First-principles data

Q: What does r2SCAN+rVV10 with HSE06 band edges give for a film of Fm-3m VN(100) on Pnma SrSnO3(010) (remark: this method failed a lab check: a barrier's change between two metals on one substrate)?
A: The n-type barrier height is -0.146 eV and the p-type barrier height is 3.72 eV.

Task: estimate the r2SCAN+rVV10 with HSE06 band edges result for P6/mmm TaB2(10-11) on P21/c As2S3(010) (remark: this method failed a lab check: a barrier's change between two metals on one substrate).
Answer: n-type barrier height 1.30 eV and p-type barrier height 1.40 eV